Simulation summary

crystal; space group; case; theory; remark; ionization potential [eV]; observed
monoclinic Sn2Ge3SeTe4(0 1 0) surface; Cm; 4.2 Å slab; PBEsol; doubtful: the k-mesh, or the interpolation on it, may be too coarse; 4.52; -
trigonal Zn4S3Se(11-20) surface; P3m1; 7.7 Å slab; HSE06; -; 6.71; -
rock-salt LiBr; Fm-3m; (001) surface, 16.5 Å film; HSE06@PBE; -; 7.39; -
rhombohedral SrSbSe3; R-3; 2D form, 2 monolayers; HSE06@PBE; -; 6.44; -
rhombohedral InGaPSb(11-20) surface; R3m; 8.5 Å slab; PBE+D3; -; 4.89; -
MoS2 (molybdenum disulfide); -; 2D form; HSEsol; -; 6.40; -
β-gallium oxide(1 0 0) surface; C2/m; 11.9 Å slab; PBEsol+D3(BJ); -; 7.06; -
Sn4MgCd3O8; -; 2D form; WC; doubtful; 5.07; -
rhombohedral CaHfNP(11-20) surface; R3m; 7.0 Å slab; LDA; -; 3.81; -
Rb2ClI; P4/mmm; (110) surface, 5.8 Å film; PBEsol; -; 5.37; -
RbYS2; R-3m; (11-20) surface, 6.1 Å film; r2SCAN; -; 4.26; -
rhombohedral Ag2ClBr(11-20) surface; R-3m; 7.9 Å slab; PBE+D3(BJ); -; 5.79; -
LiBeBO3; P-1; (010) surface, 11.9 Å film; LAK; -; 6.46; -
rhombohedral bismuth selenide; -; 2D form, 1 monolayer; PBE+D3; -; 5.94; -
2H-SiGe(11-20) surface; -; 7.9 Å film with H-terminated surfaces; PBE; -; 4.81; -
rhombohedral MgCd3SSe3(11-20) surface; R3m; 6.4 Å slab; PBEsol; -; 5.79; -
CdPbO2; P4mm; sheet, 1 layer; rev-vdW-DF2; doubtful; 4.13; -
anatase titanium dioxide(1 1 0) surface; -; 5.3 Å slab; LDA; -; 7.49; TiO2 (anatase, I41/amd): ionisation energy = 7.3 eV (valence band maximum relative to vacuum)
monoclinic Sn2S3Se; C2/m; 2D form, 1 monolayer; PBE+D3(BJ); doubtful; 6.42; -
monoclinic AlTaO4 (aluminum tantalate); C2/m; (0 0 1) face, 6.2 Å slab; PBE0@PBE; -; 8.51; -
baddeleyite (zirconia); -; (0 0 1) face, 5.2 Å slab; HSE06@PBE; -; 8.29; -
rhombohedral Sr2N (strontium subnitride); R-3m; (11-20) face, 7.6 Å slab; LDA; -; 2.32; -
rhombohedral TiBi2AlO6(11-20) surface; R-3; 11.1 Å slab; PBEsol; -; 4.72; -
orthorhombic Ga2AlAs3(1 0 0) surface; Imm2; 10.1 Å slab; rSCAN; -; 5.39; -